We ran hybrid DFT (HSE06) on NaScSe2 [R-3m, no. 166] and found that its theoretical Eg is 2.21 eV.